DFT results

Q: What does r²SCAN+rVV10 give for a Mo_Ge center in ordered GeSe0.75S0.25 (P-1, no. 2) (ordered alloy, Wyckoff 2i, site coordination 1 S + 2 Se, d_avg = 2.53 Å)?
A: The molybdenum Bader net charge at a total defect charge of +1 is 1.16 e, the molybdenum Bader net charge at a total defect charge of 0 is 0.98 e, the molybdenum Bader net charge at a total defect charge of -1 is 0.83 e and the molybdenum Bader net charge at a total defect charge of -2 is 0.70 e.